DFT results

According to rev-vdW-DF2//r²SCAN+rVV10, the reaction Mo(CO)6 → Mo(CO)5* + CO on aminated m-HfO₂(001) slab carrying bridge-bonded NH₂ (3.8 nm⁻²) and bridge-bonded OH (3.8 nm⁻²) (surface cell area 1.06 nm²) (remark: not checked against measurements; the slab has a lower form) has a final-state energy with products adsorbed, relative to reactants at infinite separation of 0.40 eV, a reaction energy between isolated reactants and isolated products of 0.61 eV and a by-product desorption energy of 0.21 eV.